formula & case & theory & remark & ΔE_seg(Ge) relative to the middle of the film, < 0 if favorable [eV per Ge] \\
\hline
t-Hf0.5Zr0.5O2 (101) slab in vacuum (P42/nmc, 6 cation layers) & indexed on a 3.6 × 3.6 × 5.2 Å cell, Hf and Zr in alternate planes, with 2 H2O taken up on each face, doped with 1 Ge for Hf per 45 Å² cell, dopants in the second cation layer at the face with the higher vacuum level before doping & LDA on r2SCAN+rVV10 geometries & the same calculation in r2SCAN+rVV10 missed its lab check & -0.172 \\